First-principles data

compound, symmetry, method, result
SrLa₃Te₄, #65, "r2SCAN+rVV10, from the optical spectrum", plasma frequency of the Drude term 3.87 eV
Sc₃SnB, #221, r²SCAN, rms group velocity of electrons at the Fermi energy 2.67 10⁵ m/s